Computed values

A (111)-oriented surface of Hf1 Ni12 Zn3 (Im-3m, #229) was studied in r2SCAN, where its surface energy equals 1.99 J/m2.
Ru7 Ta1 (P-6m2, #187) was studied in r2SCAN, where its density equals 13.16 g/cm³, its energy above competing phases equals 39 meV/atom, its cohesive energy equals 6.60 eV/atom and its states at Fermi level equals 1.02 per eV per atom.